Calculated properties

alpha-cristobalite SiO2 (101) surface carrying 4.9 × 10¹⁴ single silanols/cm², band of the O-H stretch of OH bonded to Si (one mode per cell) at the reacting site before the step Hf-O-H* + TiCl4 → Hf-O-TiCl3* + HCl (earlier: HfCl4 binds at O-H and loses Cl as HCl, then H2O replaces the grafted group's Cl with OH, releasing HCl (three times)), A_cell = 1.6 nm² / rev-vdW-DF2 (remark: such values missed their lab check in r2SCAN+rVV10) / harmonic wavenumber: 3654 cm⁻¹
c-BN, interstitial H neighboring a substitutional S impurity at the N site, charge 0, C3v symmetry, local vibrational mode: the highest of 2, mainly a stretch of B-H / r²SCAN / harmonic wavenumber: 2923 cm⁻¹ / harmonic LVM frequency ω after D-for-H substitution at the defect: 2120 cm⁻¹ / ω_harm (¹¹B → ¹⁰B at one B site 1.14 Å from the defect H): 2929 cm⁻¹
2H-WS2 (#194), vacant S site neighboring a substitutional N impurity at the S site, 2H polytype, at the measured lattice, charge -1, C1 symmetry, local vibrational mode: the 2nd highest of 4 / r²SCAN / harmonic wavenumber: 611 cm⁻¹ / ν̃_harm (¹⁴N → ¹⁵N at the defect's N): 591 cm⁻¹
zinc-blende Si0.5Ge0.5 (#216), vacant Si site neighboring a substitutional P impurity at the Ge site, an ordered alloy, charge -1, C3v symmetry, local vibrational mode: the only one, 2-fold degenerate / PBEsol at r²SCAN's lattice (remark: the ground state's spin is unsure; another spin is lower in r2SCAN) / harmonic vibrational frequency (64-site supercell, single k-point): 418 cm⁻¹
bare Co(0001), band of the symmetric Co-N stretch of NH bonded to C and two Co (mixed with the motion of the slab's own bonds; one mode per cell) at the reacting site after the step aniline → NHPh* + H* (aniline dissociates at a bond to H), 0.8 nm² cell / r²SCAN+rVV10 (remark: such values missed their lab check in r2SCAN+rVV10; the product may have lower forms) / harmonic wavenumber: 357 cm⁻¹ / harmonic wavenumber after deuteration (H → D): 349 cm⁻¹
amorphous HfO2 surface with 6.7 OH groups per nm², band of the antisymmetric Hf-O stretch of O bonded to two Hf (mixed with the bend of OH bonded to two Hf; one mode per cell) at the reacting site after the step O-H* + HfCl4 → O-HfCl3* + HCl, A_cell = 1.2 nm² / r²SCAN+rVV10 (remark: such values missed their lab check in r2SCAN+rVV10; one small patch, and a learned potential made the glass; the product may have lower forms) / harmonic wavenumber: 795 cm⁻¹
monoclinic ZrO2 (P21/c), C on O's site next to La on Zr's site, charge +3, at a 3-fold site of O, C1 symmetry, local vibrational mode: the highest of 3 / HSE06 at r²SCAN's lattice (remark: its lab check passed, but had no case like this; the structure may be metastable in r2SCAN) / harmonic wavenumber: 1346 cm⁻¹
wurtzite GaN (P63mc), Mn on Ga's site next to S on N's site, charge +1, Cs symmetry, local vibrational mode: the 3rd highest of 3, in a phonon gap / PBEsol at r²SCAN's lattice (remark: its lab check passed, but had no case like this) / harmonic wavenumber: 357 cm⁻¹